When HfTi2N3 [P21/m] is calculated with MACE-MPA-0 (machine-learned potential), the volume is 10.3 Å³/atom. When Mg2Au3Ag4 [C2/m] (at 20 GPa) is calculated with EAM (force field), the volume is 15.5 Å³/atom. We ran r2SCAN meta-GGA on Ag₂LiSbSe₄ [I4̄2m] and found that its volume is 27.3 Å³/atom. We ran Stillinger-Weber (force field) on HgZn₂Cd₂STe₄ [P1] and found that its volume is 29.5 Å³/atom.